Simulation summary

r2SCAN meta-GGA gives the (202̄1) surface of Fe2P-type Pt₂Ge in No. 189 a surface energy of 1.24 J/m2. r2SCAN meta-GGA predicts that the (110) surface of orthorhombic Ti₂TcO₆ in No. 58 has a surface energy of 1.24 J/m2. r2SCAN meta-GGA predicts that the (011̄2) surface of rhombohedral Li₂Hf₂RhPtAlSn in No. 160 (remark: may be polar) has a surface energy of 1.72 J/m2. r2SCAN meta-GGA predicts that the (201) surface of tetragonal Ti₂Co₂In in No. 127 has a surface energy of 1.79 J/m2. r2SCAN meta-GGA predicts that the (111̄) surface of triclinic Si₃B₂₂C₄ in No. 1 (remark: may be polar) has a surface energy of 2.83 J/m2. r²SCAN+rVV10 gives the (0001) surface of rhombohedral CsRb₂TlAt₄ in No. 166 a surface energy of 0.22 J/m2. r2SCAN meta-GGA predicts that the (001) surface of monoclinic NaNi₄O₈ in No. 12 has a surface energy of 0.32 J/m2. r2SCAN meta-GGA gives the (112) surface of orthorhombic V₂NiPtSi₂ in No. 31 a surface energy of 2.08 J/m2. r2SCAN meta-GGA gives the (101) surface of tetragonal NaAlPo₂ in No. 122 a surface energy of 0.25 J/m2. r2SCAN meta-GGA gives the (101̄0) surface of 4H-germanium in No. 194 a surface energy of 1.07 J/m2. Measurements on Ge (Fd-3m) find a surface energy of 1.06 J/m² ({111} implied). r2SCAN meta-GGA predicts that the (230) surface of monoclinic LiGaGeSiN₄ in No. 7 (remark: may be polar) has a surface energy of 2.13 J/m2. r2SCAN meta-GGA gives the (010) surface of enargite-type copper selenophosphate a surface energy of 0.23 J/m2. r2SCAN meta-GGA predicts that the (001) surface of orthorhombic La₂HfO₅ in No. 36 (remark: perhaps lowered by a distortion) has a surface energy of 0.98 J/m2. r²SCAN+rVV10 predicts that the (0001) surface of Fe3GeTe2 in P63/mmc has a surface energy of 0.22 J/m2. r2SCAN meta-GGA predicts that the (001) surface of LiCoMn2S4 in I-42m has a surface energy of 0.74 J/m2. r2SCAN meta-GGA predicts that the (101̄4) surface of rhombohedral Li₄Pm₂TlAl in No. 166 has a surface energy of 0.94 J/m2.